First-principles data

Tb$_{2}$Gd$_{2}$Fe$_{3}$C$_{6}$ (R$\bar{3}$m, rhombohedral)
functional: PBE+U
average volume per atom: 14.7 Å³ per atom

Sr$_{4}$MgO$_{5}$ (I4/m, tetragonal)
functional: rigid-ion Morse (force field)
lowest Γ-point phonon frequency excluding acoustic modes (imaginary reported as negative): -199.7 cm⁻¹